First-principles data

compound	symmetry	measured	functional	remark	calculated band gap [eV]
C7H5NdO7S	P-1	-	HSE	4f levels left out	4.39
wurtzite HgSe	-	HgSe (F-43m): band gap = 0.0 eV (zero-gap material)	HSE	-	0.00
Na2PtS3	C2/m	-	HSE	-	2.02
Li3PmSm2Te6	C2/m	-	HSE	4f levels left out	1.36